With PBEsol, we obtain for ordered KCd0.5Zn0.5F3 (space group Fm-3m, No. 225) (same cell size and shape as Rb2CdZnF6) a mean NN distance of 2.247 Å and an average K-site bond length (12 nearest neighbors) of 3.006 Å.
With HSE06+D3, we obtain for C20H16Br2 (space group P-1, No. 2) ((001) biaxial strain, ε∥ = +1.6%, ε⊥ = 0) a mean NN distance of 1.180 Å, a minimum first-shell distance around H of 1.083 Å and a maximum distance from H to its first-shell neighbors of 1.087 Å.
With PBEsol, we obtain for U2N2Te (space group I4/mmm, No. 139) (+3.6% shear, axes [100] and [001]) a mean NN distance of 2.436 Å, a minimum first-shell distance around U of 2.226 Å and a maximum distance from U to its first-shell neighbors of 2.233 Å.
With r²SCAN, we obtain for Al3Ru (space group P63/mmc, No. 194) ((11-20) biaxial strain, ε∥ = +2%, ε⊥ = 0) a mean NN distance of 2.558 Å, a minimum first-shell distance around Ru of 2.448 Å and a maximum distance from Ru to its first-shell neighbors of 2.853 Å.
Calculations on PbCa2O4 (space group I4/mmm, No. 139) (same cell size and shape as Ca2ZrO4) with HSE06 yield a mean NN distance of 2.092 Å and an average Pb-site bond length (6 nearest neighbors) of 2.066 Å.
With r²SCAN, we obtain for CdPb2SSe2 (space group I4mm, No. 107) ((001) biaxial strain, ε∥ = +1.6%, ε⊥ = 0) a mean NN distance of 2.780 Å, a minimum first-shell distance around Pb of 2.865 Å and a maximum distance from Pb to its first-shell neighbors of 3.292 Å.
With r²SCAN, we obtain for Hf2Nb2WC5 (space group R3m) (+1.6% biaxial strain in the (0001) plane, other dimensions held) a mean NN distance of 2.268 Å, a minimum first-shell distance around C of 2.228 Å and a maximum distance from C to its first-shell neighbors of 2.325 Å.
Calculations on CuCoO2 (space group P-1) (on the lattice of CuMnO2) with PBEsol yield a mean NN distance of 1.909 Å and an average Co-site bond length (4 nearest neighbors) of 1.933 Å.
With r2SCAN+D3(BJ), we obtain for Lu2Br5 (space group P21/m, No. 11) (under uniaxial strain of +3% in the [010] direction, other dimensions fixed) a mean NN distance of 2.824 Å, a minimum first-shell distance around Lu of 2.773 Å and a maximum distance from Lu to its first-shell neighbors of 3.075 Å.
Calculations on Cu2Y2Se (space group P-6m2, No. 187) (same cell size and shape as Y2Cu2Te) with r²SCAN yield a mean NN distance of 2.800 Å and an average Se-site bond length (6 nearest neighbors) of 3.116 Å.
With PBEsol, we obtain for NaCd2InS4 (space group I-42m) (on the lattice of AgCd2InS4) a mean NN distance of 2.475 Å and an average Na-site bond length (4 nearest neighbors) of 2.608 Å.
With PBEsol, we obtain for CuTiF6 (space group Immm) (on the lattice of CuZrF6) a mean NN distance of 1.928 Å and an average Ti-site bond length (6 nearest neighbors) of 1.903 Å.
Calculations on TiRu4Nb3 (space group I4/mmm, No. 139) (same cell size and shape as Nb3Ru4Cu) with PBEsol yield a mean NN distance of 2.659 Å and an average Ti-site bond length (14 nearest neighbors) of 2.835 Å.
Calculations on Cu2CdGeTe4 (space group I-42m) (+2.4% biaxial strain in the (001) plane, other dimensions held) with r²SCAN yield a mean NN distance of 2.658 Å, a minimum first-shell distance around Cu of 2.616 Å and a maximum distance from Cu to its first-shell neighbors of 2.616 Å.
With r²SCAN, we obtain for PtRhScLi (space group F-43m, No. 216) (same cell size and shape as MgScRhPt) a mean NN distance of 2.750 Å and an average Li-site bond length (8 nearest neighbors) of 2.750 Å.
With PBEsol, we obtain for VInCsCl6 (space group P312, No. 149) (udud magnetic order) a mean NN distance of 2.552 Å.
Calculations on GaAuS2 (space group I-42d, No. 122) (same cell size and shape as AgGaS2) with HSE06 yield a mean NN distance of 2.368 Å and an average Au-site bond length (4 nearest neighbors) of 2.544 Å.
With HSE06+D3, we obtain for BiNS2F6 (space group Cmmm) (+0.75% shear strain between [100] and [010]) a mean NN distance of 1.840 Å, a minimum first-shell distance around F of 1.989 Å and a maximum distance from F to its first-shell neighbors of 2.004 Å.
With r²SCAN, we obtain for SiO2 (space group I41/amd, No. 141) (under uniaxial strain of +1% in the [100] direction, other dimensions fixed) a mean NN distance of 1.614 Å, a minimum first-shell distance around O of 1.608 Å and a maximum distance from O to its first-shell neighbors of 1.625 Å.
Calculations on BiNa3Se4 (space group C2/m, No. 12) (same cell size and shape as Ag3BiSe4) with PBEsol yield a mean NN distance of 2.731 Å and a mean radius of the first coordination shell around the sodium site of 2.802 Å.
Calculations on GaMgSiN3 (space group Cc, No. 9) ((001) biaxial strain, ε∥ = +2%, ε⊥ = 0) with HSE06 yield a mean NN distance of 1.844 Å, a minimum first-shell distance around Si of 1.734 Å and a maximum distance from Si to its first-shell neighbors of 1.783 Å.
Calculations on Ge3In2Te6 (space group R-3m, No. 166) (same cell size and shape as Ge3Bi2Te6) with r2SCAN+rVV10 yield a mean NN distance of 2.951 Å and an average In-site bond length (6 nearest neighbors) of 3.040 Å.
With r²SCAN, we obtain for Al2Ta2Ti (space group P4/mbm, No. 127) (same cell size and shape as TiMo2Al2) a mean NN distance of 2.522 Å and an average Ta-site bond length (6 nearest neighbors) of 2.625 Å.
Calculations on Zn7Ta (space group Fm-3m, No. 225) (under uniaxial strain of +3% in the [111] direction, other dimensions fixed) with r²SCAN yield a mean NN distance of 2.756 Å, a minimum first-shell distance around Ta of 2.756 Å and a maximum distance from Ta to its first-shell neighbors of 2.812 Å.
Calculations on Bi3SbTe6 (space group R3m, No. 160) (same cell size and shape as Bi3AsTe6) with r2SCAN+rVV10 yield a mean NN distance of 3.065 Å and an average Sb-site bond length (6 nearest neighbors) of 3.079 Å.
With r²SCAN, we obtain for V2MoGe2 (space group P4/mbm) (+2% biaxial strain in the (110) plane, other dimensions held) a mean NN distance of 2.535 Å, a minimum first-shell distance around Mo of 2.569 Å and a maximum distance from Mo to its first-shell neighbors of 2.600 Å.
Calculations on Cu2Ag2EuLaGe4 (space group C222, No. 21) (same cell size and shape as SrEuAg2Cu2Ge4) with PBEsol yield a mean NN distance of 2.653 Å and an average La-site bond length (16 nearest neighbors) of 3.317 Å.
With PBEsol, we obtain for Co4Ag (space group I4/m, No. 87) (same cell size and shape as IrCo4) a mean NN distance of 2.392 Å and an average Ag-site bond length (12 nearest neighbors) of 2.523 Å.
With PBEsol, we obtain for α-Ta5Si3 (space group I4/mcm, No. 140) a mean NN distance of 2.605 Å, a length of lattice vector a of 9.924 Å and a mean radius of the first coordination shell around the tantalum site of 2.930 Å. Experimentally, it has a = 6.516, c = 11.873 Å (α, Cr5B3 type).
Calculations on TaTi2Se6 (space group C2/m) (on the lattice of TaSn2Se6) with r2SCAN+D3(BJ) yield a mean NN distance of 2.592 Å and an average Ti-site bond length (6 nearest neighbors) of 2.633 Å.
With r²SCAN, we obtain for WV2SiGe5 (space group P1, No. 1) (under uniaxial strain of -3.6% in the [010] direction, other dimensions fixed) a mean NN distance of 2.529 Å, a minimum first-shell distance around V of 2.524 Å and a maximum distance from V to its first-shell neighbors of 2.802 Å.
Calculations on ZnCo3Ca2 (space group R-3m, No. 166) (same cell size and shape as Ca2Rh3Zn) with PBEsol yield a mean NN distance of 2.731 Å and an average Co-site bond length (12 nearest neighbors) of 2.867 Å.